Calculated properties

Q: What does HSE06 ΔSCF on r2SCAN geometries give for the sulfur–tellurium complex (S_Si–Te_Si) in silicon (Si) (charge 0, atom: Te with 3 Si at 2.57 Å and 1 S at 3.21 Å, part of the defect) (remark: such values missed their lab check, which had only other elements; one k-point can split like atoms by about 0.3 eV; less sure, as charge may have moved towards the hole)?
A: The ΔEB(Te 3d) relative to Te_Si (q = +2) is -1.72 eV.